[revTPSS] skutterudite CoAs3 in Im-3: formation energy = -0.3 eV per atom
[r²SCAN+rVV10] Ag2WO4 in Pnn2: formation energy = -1.4 eV per atom [measured: Ag2WO4 (phase not stated): formation enthalpy = -221.2 kcal/mol (298 K)]